At the r2SCAN level, substitutional Sn on the Ti site (SnTi) (site 1 of 2) in orthorhombic Ti2HfCN2 [Imm2] (substitution level 1/10) (remark: doubtful: it includes the strain energy of another functional's geometry) shows a substitution energy of 6.22 eV.
At the PBE+U level, monoclinic Mn2VPO7 [Cm] shows a theoretical bandgap energy of 2.01 eV.
According to LDA, cuprite-type Ag2O(111) surface (10.7 Å thick film) has a nearest-neighbor distance averaged over all atoms of 2.010 Å, a film thickness (nucleus to nucleus) of 9.316 Å and a shortest interatomic distance d_min of 1.984 Å.
At the LDA level, orthorhombic TiSiO4(010) surface [Cmmm] (9.4 Å thick film) shows a nearest-neighbor distance averaged over all atoms of 1.804 Å, a film thickness (nucleus to nucleus) of 8.555 Å and a shortest interatomic distance d_min of 1.698 Å.
At the PBE level, tetragonal HfSn3O8 [I-42m] shows a maximum phonon frequency at Γ (simulation cell) of 697.1 1/cm.
At the PBE level, a neutral vacancy on the Sb sublattice (VSb) in a sheet of BiSbSeTe2 (20 atoms/cell) (remark: doubtful: the moment doesn't fit the electron count, so bands are partly filled on this k-mesh) shows a theoretical widest DOS gap near the Fermi level EF of 0.766 eV and a theoretical HOMO-LUMO gap of 0.000 eV.
At the PET-OMat-S (machine-learned potential) level, a neutral vacancy on the Ti sublattice (VTi) (site 3 of 3) in orthorhombic NbTi3Si4 [Pmmm] ((001) biaxial strain ε = -1.2% (indexed on the ordered crystal's axes), 32 atoms per cell, elemental reference states) shows a formation energy E_f of 1.46 eV.
At the PBEsol level, the (010) surface of TaNbAl6 [C2/m] (3.8 Å film) shows a vacuum work function of 4.25 eV.
At the HSE03 level, a neutral vacancy on the Pb sublattice (VPb) in trigonal SnPb2Si3Ge6 [P31m] (36 atoms/cell) shows a maximum local spin moment of 0.053 μB.
At the PBE level, Bi substituting for Sn (site 2 of 2) in Sn2GeSiO8 [Pmmm] (1 in 8) shows a lattice constant a of 3.054 Å, a cell length b of 6.460 Å, a unit cell dimension c of 6.625 Å, an average distance from the dopant site to its 6 nearest neighbors of 2.188 Å and a ΔV_atom/V_atom of 1.903 %.
According to WC, rhombohedral ordered AlP0.5Sb0.5(11-20) surface [R3m] (6.2 Å thick film) (remark: doubtful: it includes the strain energy of another functional's geometry) has a γ_surf of 0.71 J/m2.
At the HSE06@PBE level, the (100) surface of SiGeO4 [P-421m] (4.4 Å film) shows an EA of 3.62 eV.